DFT results

Crystal	Space group	Method	Result
AgMgPuCl₆	P-31c, trigonal	r2SCAN+U	field gradient Vzz (Cl) -6.72 ×10²¹ V/m²; field gradient's asymmetry (Cl) 0.55; quadrupole coupling size (Cl) 13.3 MHz; highest NQR line (Cl) 6.97 MHz
Ag₂CoCr₂S₆	C2/m, monoclinic	r2SCAN meta-GGA	field gradient Vzz (Ag) -20.7 ×10²¹ V/m²; field gradient's asymmetry (Ag) 0.01; field gradient Vzz (Co) 0.80 ×10²¹ V/m²; field gradient's asymmetry (Co) 0.41; quadrupole coupling size (Co) 8.13 MHz; highest NQR line (Co) 1.71 MHz
Ni₈In₂Bi	P4/mmm, tetragonal	r2SCAN meta-GGA	field gradient Vzz (In) -1.67 ×10²¹ V/m²; field gradient's asymmetry (In) 0.00; quadrupole coupling size (In) 31.3 MHz; highest NQR line (In) 5.21 MHz; field gradient Vzz (Bi) -22.3 ×10²¹ V/m²; field gradient's asymmetry (Bi) 0.00
Eu₂BN₂Cl	R-3m, rhombohedral	r2SCAN meta-GGA	field gradient Vzz (Eu) 19.6 ×10²¹ V/m²; field gradient's asymmetry (Eu) 0.00; quadrupole coupling size (Eu) 429 MHz; highest NQR line (Eu) 129 MHz; field gradient Vzz (B) -3.52 ×10²¹ V/m²; field gradient's asymmetry (B) 0.00
CsRbTl2Cl4	P2/m	r2SCAN+rVV10	field gradient Vzz (Cs) -2.17 ×10²¹ V/m²; field gradient's asymmetry (Cs) 0.89; quadrupole coupling size (Cs) 0.180 MHz; highest NQR line (Cs) 0.035 MHz; field gradient Vzz (Rb) -1.32 ×10²¹ V/m²; field gradient's asymmetry (Rb) 0.63
NiPdAg	P4/nmm	r2SCAN meta-GGA	field gradient Vzz (Ni) 0.90 ×10²¹ V/m²; field gradient's asymmetry (Ni) 0.00; quadrupole coupling size (Ni) 3.51 MHz; highest NQR line (Ni) 1.75 MHz; field gradient Vzz (Pd) 1.03 ×10²¹ V/m²; field gradient's asymmetry (Pd) 0.00
C₄H₁₀Cl₂FeN₂	C2/c, monoclinic	r2SCAN+rVV10	field gradient Vzz (Cl) -5.81 ×10²¹ V/m²; field gradient's asymmetry (Cl) 0.43; quadrupole coupling size (Cl) 11.5 MHz; highest NQR line (Cl) 5.92 MHz
La₄AgN₂	Cmcm, orthorhombic	r2SCAN meta-GGA	field gradient Vzz (Ag) 12.0 ×10²¹ V/m²; field gradient's asymmetry (Ag) 0.40; field gradient Vzz (N) 1.37 ×10²¹ V/m²; field gradient's asymmetry (N) 0.22; quadrupole coupling size (N) 0.678 MHz; highest NQR line (N) 0.545 MHz
Sr₃CaRh	C2/m, monoclinic	r2SCAN meta-GGA	field gradient Vzz (Ca) -1.91 ×10²¹ V/m²; field gradient's asymmetry (Ca) 0.41; quadrupole coupling size (Ca) 1.88 MHz; highest NQR line (Ca) 0.396 MHz; field gradient Vzz (Rh) -5.36 ×10²¹ V/m²; field gradient's asymmetry (Rh) 0.12
K₂LiSbBr₆	R-3, rhombohedral	r2SCAN+rVV10	field gradient Vzz (K) 1.10 ×10²¹ V/m²; field gradient's asymmetry (K) 0.00; quadrupole coupling size (K) 1.61 MHz; highest NQR line (K) 0.804 MHz; field gradient Vzz (Li) 0.013 ×10²¹ V/m²; field gradient's asymmetry (Li) 0.00
PuAl3	Pm-3m	r2SCAN meta-GGA	field gradient Vzz (Al) 2.36 ×10²¹ V/m²; field gradient's asymmetry (Al) 0.36; quadrupole coupling size (Al) 8.36 MHz; highest NQR line (Al) 2.45 MHz
Tl(H₂S)(SH)	P-1, triclinic	r2SCAN+rVV10	field gradient Vzz (Tl) 17.2 ×10²¹ V/m²; field gradient's asymmetry (Tl) 0.70
CaNi₂Al	Pmmn, orthorhombic	r2SCAN meta-GGA	field gradient Vzz (Ca) -3.80 ×10²¹ V/m²; field gradient's asymmetry (Ca) 0.40; quadrupole coupling size (Ca) 3.75 MHz; highest NQR line (Ca) 0.790 MHz; field gradient Vzz (Ni) 3.22 ×10²¹ V/m²; field gradient's asymmetry (Ni) 0.61
InVF₆	R-3, rhombohedral	r2SCAN+U	field gradient Vzz (In) -0.92 ×10²¹ V/m²; field gradient's asymmetry (In) 0.00; quadrupole coupling size (In) 17.2 MHz; highest NQR line (In) 2.86 MHz; field gradient Vzz (V) 8.19 ×10²¹ V/m²; field gradient's asymmetry (V) 0.00
URuS₃	Pnma, orthorhombic	r2SCAN meta-GGA	field gradient Vzz (Ru) -6.74 ×10²¹ V/m²; field gradient's asymmetry (Ru) 0.39; quadrupole coupling size (Ru) 74.9 MHz; highest NQR line (Ru) 21.8 MHz
K2TlGa3I6	C2/m	r2SCAN+rVV10	field gradient Vzz (K) -0.39 ×10²¹ V/m²; field gradient's asymmetry (K) 0.04; quadrupole coupling size (K) 0.573 MHz; highest NQR line (K) 0.287 MHz; field gradient Vzz (Tl) -1.89 ×10²¹ V/m²; field gradient's asymmetry (Tl) 0.16
CrNb4C2S4	P2/m	r2SCAN meta-GGA	field gradient Vzz (Cr) -0.80 ×10²¹ V/m²; field gradient's asymmetry (Cr) 0.42; quadrupole coupling size (Cr) 2.91 MHz; highest NQR line (Cr) 1.50 MHz
C₁₀H₁₂CdN₂O₈S₂	P2₁/c, monoclinic	r2SCAN+rVV10	field gradient Vzz (N) -7.03 ×10²¹ V/m²; field gradient's asymmetry (N) 0.20; quadrupole coupling size (N) 3.47 MHz; highest NQR line (N) 2.78 MHz; field gradient Vzz (Cd) 8.66 ×10²¹ V/m²; field gradient's asymmetry (Cd) 0.72
wurtzite mercuric selenide	-	r2SCAN+rVV10	field gradient Vzz (Se) 0.20 ×10²¹ V/m²; field gradient's asymmetry (Se) 0.00
NaRhUSe3	Cmcm	r2SCAN meta-GGA	field gradient Vzz (Na) 0.16 ×10²¹ V/m²; field gradient's asymmetry (Na) 0.88; quadrupole coupling size (Na) 0.411 MHz; highest NQR line (Na) 0.230 MHz; field gradient Vzz (Rh) -10.5 ×10²¹ V/m²; field gradient's asymmetry (Rh) 0.59
CH₆ClNO	Pbcm, orthorhombic	r2SCAN+rVV10	field gradient Vzz (C) 4.04 ×10²¹ V/m²; field gradient's asymmetry (C) 0.03; field gradient Vzz (O) 25.1 ×10²¹ V/m²; field gradient's asymmetry (O) 0.80; quadrupole coupling size (O) 15.5 MHz; highest NQR line (O) 4.24 MHz
Nb₂V₄Ga₃C₃	C2/c, monoclinic	r2SCAN meta-GGA	field gradient Vzz (Nb) 2.25 ×10²¹ V/m²; field gradient's asymmetry (Nb) 0.31; quadrupole coupling size (Nb) 17.4 MHz; highest NQR line (Nb) 2.88 MHz
Ta2Ru5SiB2	P4/mbm	r2SCAN meta-GGA	field gradient Vzz (B) -0.15 ×10²¹ V/m²; field gradient's asymmetry (B) 0.51; quadrupole coupling size (B) 0.150 MHz; highest NQR line (B) 0.078 MHz
Sc₂MgS	R-3m, rhombohedral	r2SCAN meta-GGA	field gradient Vzz (Sc) 1.10 ×10²¹ V/m²; field gradient's asymmetry (Sc) 0.00; quadrupole coupling size (Sc) 5.85 MHz; highest NQR line (Sc) 1.25 MHz; field gradient Vzz (Mg) -1.81 ×10²¹ V/m²; field gradient's asymmetry (Mg) 0.00
La₂RhIrB₂N₂	P-4m2, tetragonal	r2SCAN meta-GGA	field gradient Vzz (La) -9.75 ×10²¹ V/m²; field gradient's asymmetry (La) 0.09; quadrupole coupling size (La) 48.6 MHz; highest NQR line (La) 10.4 MHz; field gradient Vzz (Rh) 21.6 ×10²¹ V/m²; field gradient's asymmetry (Rh) 0.00
Dy₂Pd₂Cd	P4/mbm, tetragonal	r2SCAN meta-GGA	field gradient Vzz (Pd) 9.82 ×10²¹ V/m²; field gradient's asymmetry (Pd) 0.48; quadrupole coupling size (Pd) 157 MHz; highest NQR line (Pd) 45.2 MHz; field gradient Vzz (Cd) 7.83 ×10²¹ V/m²; field gradient's asymmetry (Cd) 0.00
V2WCr	Immm	r2SCAN meta-GGA	field gradient Vzz (Cr) 1.22 ×10²¹ V/m²; field gradient's asymmetry (Cr) 0.84; quadrupole coupling size (Cr) 4.44 MHz; highest NQR line (Cr) 2.47 MHz
AgZnGa₂	C2/c, monoclinic	r2SCAN meta-GGA	field gradient Vzz (Ag) -5.63 ×10²¹ V/m²; field gradient's asymmetry (Ag) 0.23; field gradient Vzz (Zn) -3.51 ×10²¹ V/m²; field gradient's asymmetry (Zn) 0.70; quadrupole coupling size (Zn) 10.3 MHz; highest NQR line (Zn) 2.88 MHz
ordered Hf₀.₂₅Zr₀.₇₅	Imm2, orthorhombic	r2SCAN meta-GGA	field gradient Vzz (Hf) 10.3 ×10²¹ V/m²; field gradient's asymmetry (Hf) 0.06; quadrupole coupling size (Hf) 838 MHz; highest NQR line (Hf) 179 MHz
Pt₅CuZn₆	P2/m, monoclinic	r2SCAN meta-GGA	field gradient Vzz (Cu) 4.08 ×10²¹ V/m²; field gradient's asymmetry (Cu) 0.46; quadrupole coupling size (Cu) 21.7 MHz; highest NQR line (Cu) 11.2 MHz
TaNbNi	Ima2, orthorhombic	r2SCAN meta-GGA	field gradient Vzz (Ta) -11.9 ×10²¹ V/m²; field gradient's asymmetry (Ta) 0.59; quadrupole coupling size (Ta) 911 MHz; highest NQR line (Ta) 188 MHz; field gradient Vzz (Nb) -4.13 ×10²¹ V/m²; field gradient's asymmetry (Nb) 0.65
Cu₂ZnSnSe₃S	P1, triclinic	r2SCAN meta-GGA	field gradient Vzz (Zn) -0.76 ×10²¹ V/m²; field gradient's asymmetry (Zn) 0.42; quadrupole coupling size (Zn) 2.23 MHz; highest NQR line (Zn) 0.648 MHz; field gradient Vzz (Sn) 1.69 ×10²¹ V/m²; field gradient's asymmetry (Sn) 0.12